First-principles data

PET-OMat-S (machine-learned potential) run on VZnGa2 [I-4m2] finished: B0 = 105 GPa
vdW-DF-C09 run on Nb2PdAl3 [P6_3/mmc] (remark: doubtful: it includes the strain energy of another functional's geometry) finished: formation energy = -0.54 eV atom⁻¹
HSE run on SrNiAl2 [R-3m], (11-20) surface, 6.3 Å film (remark: doubtful) finished: density of states N(E) averaged over approximately EF ± 0.2 eV = 0.540 states/eV per atom
vdW-DF2 run on NaAlF4 [Cmcm], (110) slab, slab thickness = 7.1 Å finished: theoretical minimum direct energy gap = 6.135 eV
GGA-PBEsol run on CsCl-type ScCo, hafnium atom occupying a scandium lattice site, 1 of 16 replaced (remark: doubtful: the moment doesn't fit the electron count, so bands are partly filled on this k-mesh) finished: M_tot per cell = 3.219 μ_B, maximum site-projected spin moment = 0.343 μ_B
r2SCAN+SOC run on ScAgSe2 [P2_12_12_1], (001) slab, slab thickness = 13.1 Å finished: CBM depth below vacuum = 4.96 eV
r²SCAN run on TiNb7 [I4/mmm], (100) slab, slab thickness = 11.5 Å finished: average nearest-neighbor distance = 2.756 Å, height difference between the highest and lowest nuclei in the film = 9.174 Å, shortest interatomic contact = 2.716 Å
GGA-PBEsol run on Mg2PdO4 [Cmmm], copper atom occupying a palladium lattice site, 1 of 4 replaced finished: M_tot per cell = 1 μ_B, maximum site-projected spin moment = 0.403 μ_B